Compound, Space group, System, Method, Remark, Result
a-InGaZnO (In:Ga:Zn = 1:1:4), -, "Zn atom (bonded to 4 O; 1.89 Å from the defect) at an O vacancy (charge +2; the missing O was bonded to 4 Zn; nearest metals Zn at 1.9 Å, Zn at 2.0 Å, Zn at 2.2 Å, Zn at 2.5 Å and Zn at 3.4 Å)", DFT-r2SCAN, "not checked against measurements; a learned potential made the glass; includes a lasting rearrangement of the glass; without the cell's charged background, about 0.2 eV higher per unit of positive charge; with the core hole its sign may differ", initial-state contribution to the Zn 1s binding energy shift from the average over Zn atoms in the defect-free film 0.49 eV; initial-state chemical shift of the Zn 1s XPS binding energy from the same atom's defect-free value 0.45 eV
solid Pt(C9H5F5NO)2 (C9H5F5NO has SMILES [O-]C(=Cc1ccccn1)C(F)(F)C(F)(F)F), -, "molecular solid, P21/c, 2 f.u. per primitive cell, assumed isostructural with the palladium analogue", rev-vdW-DF2, "this method missed its lab check on differences between like compounds; melting and decomposition are ignored; this method overstates metal-organics' vapor pressures, on average over tenfold; this functional's sublimation energies depend on the pseudopotentials", base-10 logarithm of the vapor pressure in Pa at 25 °C -7.4; base-10 logarithm of the vapor pressure in Pa at 150 °C 0.4; base-10 logarithm of the vapor pressure in Pa at 200 °C 2.4; base-10 logarithm of the vapor pressure in Pa at 250 °C 3.9; T_subl at p_sat = 1 Torr 467 K
Ge dangling bond with two Ge and one O back bonds near the Ge(001)/GeO2 interface, -, "0.9 Å into the Ge from interface 1, total charge 0, reaction: Ge• + HF → Ge-F + H", RPBE, "one path at one site in one model; a route with other bond changes is lower; an end point may not be fully relaxed; more than one step, with one saddle converged; not checked against measurements", saddle-point energy relative to the neutral dangling bond and HF at infinite separation 2.09 eV
atomic H on the (0001) facet of Ru precovered with 1.9 MeCp ligands per square nanometre, -, supercell area of 1.59 nm², RPBE//rev-vdW-DF2, the same calculation in rev-vdW-DF2 missed its lab check on clean surfaces, formation energy with H2(g) as the reference state -0.46 eV
bare Pt(111), -, "Si atom (in H3NSi3; bonded to H and N, and to 3 Pt of the surface; one of 3 alike) of reacted trisilylamine (split into H3NSi3 (on Pt) and 6 × H (on Pt)), coverage 0.94 per nm²", r²SCAN ΔSCF on r²SCAN+rVV10 geometries, not checked against measurements; other products may be lower, "ΔBE(Si 2p3/2) vs. Si bonded to 3 H and N in SiH3(NSi2H6)(g) (adsorbate-free surface work function added) -1.22 eV; initial-state part of the Si 2p3/2 shift (relative to Si bonded to 3 H and N in gaseous SiH3(NSi2H6), after adding the adsorbate-free surface's work function) 2.09 eV; final-state (screening) part of the Si 2p3/2 shift (relative to Si bonded to 3 H and N in gaseous SiH3(NSi2H6), after adding the adsorbate-free surface's work function) -3.31 eV"
bond scission CH3CH2OH* → CH2CH2OH* + H* on Mo(110) bearing 1.1 coadsorbed toluene per nm², -, supercell area of 1.75 nm², RPBE//rev-vdW-DF2, any barrier to entering the layer is left out, transition-state energy relative to the gas-phase reactant 0.90 eV
single Os adatom on the Cu(110) surface, -, -, DFT-PBEsol, "the same calculation in r2SCAN+rVV10 missed its lab check on metal adatoms; the adatom is metastable, as it's lower once it enters or rearranges the surface", "adatom adsorption energy E_ads (gas-phase atom as zero, negative if bound) -5.781 eV"
tetragonal Al2SbAs, P-4m2, "phosphorus at the arsenic position (P_{As}), chemically ordered alloy, elemental reservoirs (Δμ_i = 0 for all species)", r²SCAN+rVV10 with HSE06 band edges, not checked against measurements, formation energy for E_F in the middle of the band gap -0.08 eV; stable charge state q at midgap E_F 0.00 e
a-In-Zn-O (cation ratio In:Zn = 2:1), -, "O atom (bonded to 4 In; 3.93 Å from the defect) at an O vacancy (charge +2; the missing O was bonded to 3 In; nearest metals In at 1.9 Å, In at 2.2 Å, In at 2.5 Å, In at 3.0 Å and In at 3.2 Å)", DFT-r2SCAN, "not checked against measurements; a learned potential made the glass; without the cell's charged background, about 0.2 eV higher per unit of positive charge; with the core hole its sign may differ", initial-state contribution to the O 1s binding energy shift from the average over O atoms in the defect-free film 0.44 eV; initial-state chemical shift of the O 1s XPS binding energy from the same atom's defect-free value -0.08 eV
wurtzite CdS, P63mc, "beryllium at the cadmium position (Be_{Cd}), chemical potentials referenced to the elemental phases", r²SCAN+rVV10 with HSE06 band edges, not checked against measurements, formation energy for E_F in the middle of the band gap -0.40 eV; stable charge state q at midgap E_F 0.00 e
gas-phase protonolysis TS for Hf(CH3O)2(OH)2 + H2O → Hf(CH3O)(OH)3 + CH3OH, -, on the singlet potential energy surface, ωB97X-D3(BJ), -, d(Hf–O) of the breaking bond 2.17 Å; Hf-O Mayer bond order (breaking bond) 0.53; d(H–O) of the breaking bond 1.26 Å; H-O Mayer bond order (breaking bond) 0.44; bond-forming Hf···O distance 2.20 Å; Mayer bond order of the incipient Hf···O bond 0.57
trigonal Ni2Al3, P-3m1, "Ca impurity, Δμ_i ≤ 0 and vacancy E_f ≥ 0 as the only bounds on the rich limits, no limits from other compounds", DFT-r2SCAN, this method missed its lab check; this route is in doubt, "activation energy for Ni-vacancy-mediated diffusion at equilibrium under Ni-rich conditions, referenced to the most stable site 6.22 eV; equilibrium activation energy for diffusion by the Al vacancy mechanism, relative to its most stable site (Ni-rich limit) 2.72 eV; equilibrium activation energy for diffusion by the Ni vacancy mechanism, relative to its most stable site (Al-rich limit) 1.96 eV; activation energy for Al-vacancy-mediated diffusion at equilibrium under Al-rich conditions, referenced to the most stable site 3.79 eV"
RhSi, Pnma, "Os migration by the vacancy mechanism, on Rh's site, paired with a vacancy of Rh, axes b < a < c, rich limits set by the pure elements or spontaneous vacancies, ignoring other compounds", RPBE on r²SCAN geometries, the same calculation in r2SCAN missed its lab check; diffusion in real samples may be far faster, "activation energy of diffusion with equilibrium vacancies, Rh-rich 5.53 eV; activation energy of diffusion with equilibrium vacancies, Si-rich 3.95 eV"
gas-phase abstraction Ir(acac)(CO)2 + F → Ir(CH3C(O)CHC(CH2)O)(CO)2 + HF, -, acac: acetylacetonate, ωB97X-D3(BJ), -, C–H interatomic distance for the bond that reacts in the first reactant 1.10 Å; Mayer bond order of the reacting C-H bond in the first reactant 0.95; Hirshfeld stockholder charge of the first reactant's iridium atom 0.09 e; Hirshfeld charge of the reaction-site C atom in the first reactant -0.11 e
bare anatase TiO2(001) surface, -, "etch step CCl4(g) → CCl3 (near the surface, with no covalent bond to it) + Cl (on 1 Ti), with the surface's Ti-O and Ti-O parted, where the CCl3 is held as a cation (CCl4 breaking its C-Cl bond), 1.28 nm² supercell", transition-state theory on HSE06-D3(BJ)//r²SCAN+rVV10, "not checked against measurements; the saddle may be that of another motion; the surface is metastable, as it has a lower form", "lg(r/s⁻¹) per free surface site at 25 °C, starting from the gas at a pressure of 1 Torr -2.0; lg(r/s⁻¹) per free surface site at 250 °C, starting from the gas at a pressure of 1 Torr -0.2; lg(r/s⁻¹) per free surface site at 600 °C, starting from the gas at a pressure of 1 Torr 0.9; lg(k/s⁻¹) at 25 °C, reactant already adsorbed -1.6; lg(k/s⁻¹) at 250 °C, reactant already adsorbed 4.7; lg(k/s⁻¹) at 600 °C, reactant already adsorbed 8.0"
tetragonal InAlP2, P-4m2, silicon at the phosphorus position (Si_{P}), DFT-r2SCAN, -, no. of unpaired e⁻ (charge +1) 0.0; no. of unpaired e⁻ (charge 0) 1; no. of unpaired e⁻ (charge -1) 0.0; Si local moment for q = 0 (PAW sphere) 0.14 Bohr magnetons
"hydroxylated monoclinic ZrO2 (001) surface with 7.5 bridging OH/nm², after uptake of 5.6 HCl/nm²", -, 1.07 nm² supercell, r²SCAN+rVV10, "a rebuilt layer, which a real surface needn't reach", number of broken back bonds per cell 4
baddeleyite-type HfO2, -, "carbon–tantalum defect pair (C_{O}–Ta_{Hf}), +2 charge state, spin-1/2, at the O site with 3 Hf neighbors at an average distance of 2.08 Å, near-C1 symmetry", DD-PBE0 on HSE06 geometries, -, spin population summed over all C atoms 0.68 electrons; spin population summed over all Hf atoms 0.03 electrons; spin population summed over all O atoms 0.24 electrons; spin population summed over all Ta atoms 0.05 electrons
cubic C, Fd-3m, "indium substitutional (In_{C}), charge 0, spin 1/2, about C3v symmetry, nucleus: C with 4 C at 1.52 to 1.55 Å, 2.27 Å from the atom with the most spin, mean of 3 alike", DFT-HSE06, -, principal ¹³C hyperfine coupling constant of smallest magnitude 23.6 MHz; ¹³C hyperfine tensor eigenvalue with the second-largest absolute value 23.9 MHz; ¹³C hyperfine tensor eigenvalue with the largest absolute value 41.2 MHz; core contribution to A_iso(¹³C) -5.58 MHz
"initially bare Ge(100), with buckled dimers (p(2×2)), after adsorbing 1.6 S per nm²", -, "removal of one surface atom as GeS(g), 1.28 nm² cell", RPBE//r²SCAN+rVV10, "not checked against measurements; a rebuilt layer, which a real surface needn't reach; an upper bound", "removal energy at the easiest site found, with any ligands taken from the surface 1.17 eV"
tetragonal SrTiO3, I4/mcm, "Na on Sr's site next to Sc on Ti's site, charge -1, spin 1/2, about C1 symmetry, nucleus: Na with 9 O at 2.52 to 2.89 Å, part of the defect, 2.74 Å from the atom with the most spin", DD-PBE0 on HSE06 geometries, this charge is never the stable one; some of the distortion may be the host's own; the isotropic part lacks core polarization, isotropic ²³Na HFCC -4.42 MHz; axial component (A∥ − A_iso)/2 of the sodium-23 hyperfine tensor 0.65 MHz
O vacancy near the interface of an amorphous HfO2 layer on a WS2 monolayer, -, "in the amorphous HfO2, 1.1 Å away from interface 1", HISS, one site in one model; one charge is only metastable; the defect moves or rebonds away from this site; a lower structure may be missing; the same calculation in HSE06 missed its lab check, (+2/+1) charge transition level above the VBM of monolayer WS2 3.65 eV
reaction Si3H8* + Cl* → SiH3SiH2SiH2* + HCl* on Si-terminated tetragonal WSi2(112) precovered with 8.0 Cl per nm², -, supercell area of 1.24 nm², RPBE//rev-vdW-DF2, "the surface itself rearranges; the layer rearranges into a lower form than its reference; the layer has a lower arrangement that the search missed; the barrier may be too high, as the path starts above the reactants' lowest state; the layer rearranges into a higher form than its reference, and a lower one may exist; may include a further rebuilding of the surface", activation energy E_a (reference: reactants adsorbed separately) 2.71 eV; reverse barrier referenced to the products adsorbed separately 1.81 eV
wurtzite AlN, -, "scandium–yttrium defect pair (Sc_{Al}–Y_{Al}), charge -1, spin 1/2, about C1 symmetry, nucleus: Al with 4 N at 1.87 to 1.90 Å, 5.31 Å from the atom with the most spin", PBEsol on HSE06 geometries, the isotropic part lacks core polarization, isotropic ²⁷Al HFCC 31.8 MHz; axial part b of the aluminum-27 hyperfine interaction (A∥ = A_iso + 2b) 0.86 MHz
amorphous Ga-Zn oxide (Ga:Zn = 1:5), -, "O atom (bonded to 1 Ga and 3 Zn; 3.14 Å from the defect) at an O vacancy (charge 0; the missing O was bonded to 4 Zn; nearest metals Zn at 1.6 Å, Zn at 1.7 Å, Zn at 1.9 Å, Zn at 2.4 Å and Zn at 3.1 Å)", LAK on r²SCAN geometries, such values missed their lab check; a learned potential made the glass, ¹⁷O QCC (C_Q) 2.33 MHz
HfZrO4, Pc, "aluminum–fluorine defect pair (Al_{Hf}–F_{O}), polar orthorhombic phase, Hf and Zr in alternate (001) planes, charge +1, spin 1/2, on the O site with 2 Hf and 1 Zr at a mean 2.11 Å, about C1 symmetry, nucleus: O with 1 Al at 1.96 Å, 1 Zr at 2.43 Å and 1 Hf at 2.46 Å, with the most spin", r²SCAN on HSE06 geometries, "a lower, rearranged state exists", C_Q(¹⁷O) -13.1 MHz; net spin within the atom's Voronoi cell 0.822 electrons
a-InGaZnO (In:Ga:Zn = 1:4:1), -, "O atom (bonded to 2 In, 1 Ga and 1 Zn; 3.47 Å from the defect) at an O vacancy holding one H (charge -1; as H on metal; the missing O was bonded to 2 Ga; nearest metals Ga at 1.9 Å, Ga at 2.3 Å, Zn at 2.6 Å, Ga at 2.9 Å and Zn at 3.0 Å)", DFT-r2SCAN, "such values missed their lab check; a learned potential made the glass; metals trap two of the electrons, and in HSE06 such forms are almost never as stable as charge +1", ¹⁷O QCC (C_Q) -3.39 MHz; asymmetry η_Q of the quadrupole coupling tensor 0.74
tetragonal Ti2CN, I41/amd, "tantalum at the titanium position (Ta_{Ti}), alloy with an ordered atomic arrangement", RPBE on r²SCAN geometries, not checked against measurements, dissolution energy of Ta with elemental bulk Ta and Ti as reference states 0.75 eV
hexagonal ZnO, P63mc, "wurtzite, uniaxial compression along [2-1-10], all other stress components relaxed", DFT-r2SCAN, on a k-mesh that may miss the band edges, computed band gap at 0% compressive strain 1.23 eV; computed band gap at 0.8% compressive strain 1.22 eV; computed band gap at 2% compressive strain 1.19 eV; computed band gap at 4% compressive strain 1.15 eV; computed band gap at 6% compressive strain 1.11 eV; computed band gap at 8% compressive strain 1.06 eV
regular Si-Si bond with added OH near the interface of Si4O5N2 on Si(001), -, "in the silicon, 1.0 Å away from interface 1", DFT-HSE06, one site in one model; one charge is only metastable; a lower structure may be missing; its rebonding leaves an atom further out short of a bond; the defect moves or rebonds away from this site; this method missed its lab check, defect level (+1/0) above E_V of silicon 1.67 eV
antipolar orthorhombic (Pbca) HfO2 with Sr on 6.25% of the cation sites and Nb on 12.5% of the cation sites, -, "stress-free, one quasi-random Hf26Nb4Sr2O64 cell", HSE06 on r²SCAN+rVV10 geometries, not checked against measurements, computed band gap (counting any defect levels) 3.9 eV
cubic Mo3Si, Pm-3n, "interstitial bromine (Br_{i}), bromine in its most stable position, adjacent to 1 Si and 3 Mo, with off-site displacement of host Si", DFT-r2SCAN, -, ħω_min of the three Br normal modes (frozen host) 32 meV; second-lowest of the three local vibrational mode energies of Br (host atoms fixed) 32 meV; highest of the three localised-mode energies of bromine (frozen host) 34 meV